DFT results

1. AuAgPt₂ (P2/m, no. 10), ε_biax = -1% in the (001) plane: r²SCAN average DOS within approximately ±0.2 eV of the Fermi level 0.418 states/eV per atom, avg. Fermi velocity vF 7.364 10⁵ m/s, strain energy 3.455 meV per atom, average of the two in-plane principal stresses (tension taken as positive) -3.681 GPa